According to transition-state theory on rev-vdW-DF2//r2SCAN+rVV10, the reaction [C8H11O2Si]* + Mo(CO)6 → [C8H11O2Si]Mo(CO)5* + CO at a full inhibitor layer of trimethoxy(phenyl)silane (bound by SiPh(OMe)3 + H* → SiC8H11O2* + CH4O; 2.1 per nm²) on a-SiO2 with a surface OH coverage of 4.1 per nm² (1.45 nm² periodic slab, gas held at 10 Pa) (remark: not checked against measurements; one patch of a glass that a learned potential made; the slab has a lower form; with estimated vibrations) has a log10 of the net rate per site in s⁻¹ at 150 °C, ignoring competing reactions of -9.3, a log10 of the net rate per site in s⁻¹ at 250 °C, ignoring competing reactions of -7.4 and a log10 of the net rate per site in s⁻¹ at 350 °C, ignoring competing reactions of -6.1.